Computed values

Q: What does DFT-r2SCAN give for CoRu3Ir12 (space group P4/mmm)?
A: The calculated band gap is 0.00 eV.

Q: What does DFT-HSE06 give for Ga2O3 (space group R-3)?
A: The calculated band gap is 4.61 eV.
In the lab, Ga2O3 (C2/m) shows a band gap of 4.9 eV (bulk).

Task: estimate the r²SCAN+rVV10 result for SrCaAg2Bi2 (space group No. 164).
Answer: calculated band gap 0.00 eV

Task: estimate the GW (G0W0 from r²SCAN) result for KHoW2O8 (space group C2/c) (remark: 4f levels left out).
Answer: calculated band gap 5.78 eV

Task: estimate the DFT-HSE06 result for RbAgPdCl6 (space group No. 149).
Answer: calculated band gap 1.71 eV

Q: What does DFT-HSE06 give for CaBi3O6 (space group No. 148)?
A: The calculated band gap is 0.00 eV.

Q: What does DFT-HSE06 give for CaCdBr4 (space group No. 12)?
A: The calculated band gap is 4.24 eV.

Task: estimate the r²SCAN+rVV10 result for La4BiSb2As (space group No. 10).
Answer: calculated band gap 0.00 eV

Q: What does DFT-HSE06 give for C8H12Br2O4 (space group P21/c)?
A: The calculated band gap is 5.69 eV.

Task: estimate the DFT-HSE06 result for SrCeO2Br (space group No. 36).
Answer: calculated band gap 2.03 eV

Task: estimate the DFT-HSE06 result for CsIrPbH6 (space group No. 156).
Answer: calculated band gap 2.93 eV

Task: estimate the DFT-HSE06 result for Ti3IBr7 (space group No. 1).
Answer: calculated band gap 1.48 eV

Q: What does DFT-HSE06 give for Ca6Rh5O15 (space group R32)?
A: The calculated band gap is 1.44 eV.

Task: estimate the DFT-HSE06 result for Ba3SnAs4 (space group No. 62).
Answer: calculated band gap 1.08 eV

Task: estimate the DFT-HSE06 result for WO2(SeO3) (space group No. 9).
Answer: calculated band gap 3.68 eV

Q: What does r²SCAN+rVV10 give for Cs3Tm3NpS8 (space group No. 166) (remark: 4f levels left out)?
A: The calculated band gap is 1.51 eV.